SiHCl₂/CoSi₂(111) (Si termination, CH₂CHCH₂ precoverage 6.3 nm⁻²) (periodic surface cell of 1.12 square nanometres) was studied in rev-vdW-DF2 (remark: the surface itself rearranges; an adsorbed state may be short-lived; the search may have missed a lower arrangement of the layer), where its Bader charge on the adsorbate (net) equals -0.07 e, its Δφ on adsorption equals 0.50 eV and its largest harmonic frequency of the adsorbed species equals 2037 1/cm.
CH2CHCHC adsorbed on Ir(111) was studied in rev-vdW-DF2, where its Bader charge on the adsorbate (net) equals -0.33 e, its work-function difference between the surface with and without the adsorbate, one adsorbate per 1.03 nm² equals -0.80 eV and its largest harmonic frequency of the adsorbed species equals 3100 1/cm.
CH₄/hydroxylated bixbyite In₂O₃(111), bridging OH density 3.4 nm⁻² (0.56 intact molecules per nm²) was studied in r2SCAN+rVV10, where its Bader charge on the adsorbate (net, positive for electron loss) equals -0.01 e and its adsorption-induced vacuum level shift equals -0.04 eV.
CoCp(CO)2 adsorbed on Ru(0001), with a full layer of H in fcc hollows (coverage 0.99 per nm², intact) was studied in r2SCAN+rVV10, where its Bader charge on the adsorbate (net, positive for electron loss) equals 0.02 e and its ΔΦ equals -0.69 eV.
MeOH adsorbed on α-quartz SiO2(0001) with 9.7 geminal silanols per nm² (0.70 intact molecules per nm²) was studied in r2SCAN+rVV10, where its Bader charge on the adsorbate (net, positive for electron loss) equals 0.04 e and its adsorption-induced vacuum level shift equals -0.14 eV.
Ta(C₂H₄)F₄ adsorbed on the Al-terminated Al₃Ta(110) surface was studied in rev-vdW-DF2 (remark: some starts fell apart, so it may be short-lived), where its Bader charge on the adsorbate (net) equals -2.04 e, its work-function difference between the surface with and without the adsorbate, one adsorbate per 1.4 nm² equals 0.63 eV and its largest harmonic frequency of the adsorbed species equals 3042 1/cm.
Within rev-vdW-DF2, SiI adsorbed on Si-terminated hexagonal MoSi2(10-11) is found to have a Bader charge on the adsorbate (net) of -0.12 e, a work-function difference between the surface with and without the adsorbate, one adsorbate per 1.07 nm² of -0.02 eV and a largest harmonic frequency of the adsorbed species of 394 1/cm.
Within rev-vdW-DF2, SiHCl₂ on Rh(211) (remark: some starts fell apart, so it may be short-lived) is found to have a Bader charge on the adsorbate (net) of 0.14 e, a work-function difference between the surface with and without the adsorbate, one adsorbate per 1.07 nm² of 0.09 eV and a largest harmonic frequency of the adsorbed species of 2140 1/cm.
CH₃NC(CH₃)(O)NCH₃ on Ni(111) was studied in rev-vdW-DF2, where its Bader charge on the adsorbate (net) equals -1.02 e, its work-function difference between the surface with and without the adsorbate, one adsorbate per 0.85 nm² equals -1.20 eV and its largest harmonic frequency of the adsorbed species equals 3051 1/cm.
Mo(CH2CHCH2)3(CH2CHCH) adsorbed on Mo(110) was studied in rev-vdW-DF2, where its Bader charge on the adsorbate (net) equals -3.37 e, its work-function difference between the surface with and without the adsorbate, one adsorbate per 1.75 nm² equals -0.93 eV and its largest harmonic frequency of the adsorbed species equals 3062 1/cm.
Within r2SCAN+rVV10, CF₂ adsorbed on the fluorinated wurtzite ZnO(10-10) surface with a surface F density of 11.9 nm⁻² (0.75 intact molecules per nm²) (remark: the surface is metastable, as it has a lower form; at best metastable, as a reacted form is lower in r2SCAN+rVV10; a bond of the surface opens) is found to have a Bader charge on the adsorbate (net, positive for electron loss) of 0.07 e and an adsorption-induced vacuum level shift of 0.08 eV.
Within rev-vdW-DF2, Cp adsorbed on Ni/Si-terminated NiSi(111) is found to have a Bader charge on the adsorbate (net) of -1.73 e, a work-function difference between the surface with and without the adsorbate, one adsorbate per 1.16 nm² of -0.65 eV and a largest harmonic frequency of the adsorbed species of 3117 1/cm.
Al/Ni-terminated NiAl(110) with adsorbed CHCHN was studied in rev-vdW-DF2, where its Bader charge on the adsorbate (net) equals -1.86 e, its work-function difference between the surface with and without the adsorbate, one adsorbate per 0.94 nm² equals -0.39 eV and its largest harmonic frequency of the adsorbed species equals 3002 1/cm.
Within r2SCAN+rVV10, NH₃ adsorbed on 4H-SiC(0001) with monolayer H termination of the top Si atoms (1.02 intact molecules per nm²) is found to have a Bader charge on the adsorbate (net, positive for electron loss) of 0.00 e and an adsorption-induced vacuum level shift of -0.02 eV.
Within r2SCAN+rVV10, MeNH2 adsorbed on bare α-Al2O3(0001) (0.73 intact molecules per nm²) is found to have a Bader charge on the adsorbate (net, positive for electron loss) of 0.04 e and an adsorption-induced vacuum level shift of -0.78 eV.
adsorbed H₂O on clean anatase-TiO₂(101) (0.86 intact molecules per nm²) was studied in r2SCAN+rVV10, where its Bader charge on the adsorbate (net, positive for electron loss) equals 0.05 e and its adsorption-induced vacuum level shift equals -0.22 eV.